First-principles data

Task: estimate the optB88-vdW result for trigonal Ga4TeSeS2 in P3m1.
Answer: computed band gap 0.00 eV

Q: What does DFT-r2SCAN give for a (10-10)-oriented trigonal In6SbAs2P3 surface in P31m (13.0 Å film)?
A: The surface formation energy is 0.52 J m⁻².

Task: estimate the DFT-r2SCAN result for SnSi3Ge2N8 in Pm.
Answer: mean atomic volume 11.9 Å³/atom

Task: estimate the PET-OMat-S (machine-learned potential) result for Pt3PdBi8 in R-3.
Answer: mean atomic volume 26.6 Å³/atom

Task: estimate the DFT-PBE result for a (0001)-oriented alpha-thallium surface (8.3 Å film).
Answer: work function φ 3.61 eV
Measurements on Tl (P63/mmc) find a work function of 3.84 eV (contact potential difference).

Q: What does DFT-PBEsol give for a (001)-oriented orthorhombic perovskite strontium hafnate surface in Pnma (11.5 Å film)?
A: The electron affinity (EA) is 2.04 eV.

Task: estimate the r2SCAN+rVV10 result for a V_Hf (q = 0) center (site 1 of 3) in monoclinic Hf5ZrN6 (hafnium zirconium nitride) in P2/m (24-atom cell).
Answer: D(E) averaged from about 0.4 eV below to about 0.4 eV above EF 0.239 states/eV per atom

Q: What does HSE06@PBE give for SnHfS3 in Pnma?
A: The computed minimum direct energy gap is 1.446 eV.

Q: What does DFT-PBE give for orthorhombic Ti2TaNbO8 (titanium tantalum niobium oxide) in Immm?
A: The net magnetic moment μ is 0.12 μ_B/atom.

Q: What does DFT (LDA) give for the (11-20) surface plane of trigonal In2AlSb3 (indium aluminum antimonide) in P3m1 (6.8 Å film) (remark: doubtful: the gap is so narrow that the bands may be crossed or inverted)?
A: The computed band gap is 0.14 eV.

Q: What does DFT (LDA) give for Fe substituting for Al (next to 6 Al and 6 Ti) in TiAl2 in I41/amd (1 in 16)?
A: The D(E) averaged from about 0.4 eV below to about 0.4 eV above EF is 0.527 states/eV per atom.

Task: estimate the SCAN result for the (100) surface of In2AlAs2Sb in Imm2 (6.5 Å film).
Answer: ionization potential (IP) 5.05 eV